DFT results

WMoTe4 [No. 51], isolated sheet, 1 layer thick
functional: r2SCAN meta-GGA
electron affinity: 3.70 eV

Mg2SnBr6, neutral tin-on-magnesium antisite defect in a sheet, 27-site supercell
functional: DFT (PBEsol)
electron affinity: 3.66 eV

H2MnO2, neutral manganese vacancy in a sheet, 35-site supercell
functional: DFT (PBEsol)
remark: not the ground state
electron affinity: 2.20 eV

GaAlN2, slab model of the (11-20) surface, thickness ≈ 8 Å, B substituted for the outermost Ga
functional: RPBE
electron affinity: 2.89 eV

Sb2SeTe2 [No. 160], isolated sheet, 2L
functional: HSE06 hybrid DFT
remark: doubtful
electron affinity: 4.90 eV

Hg4ZnSeTe4(11-20) surface [No. 160], 4.5-Å-thick slab
functional: r2SCAN meta-GGA
electron affinity: 3.62 eV

layered alpha-lithium metaaluminate(11-20) surface, 8.4-Å-thick slab
functional: DFT (PBE)
electron affinity: 2.38 eV

Na2PdC2(11-20) surface [No. 164], 8.9-Å-thick slab
functional: HSE06@PBE
electron affinity: 2.99 eV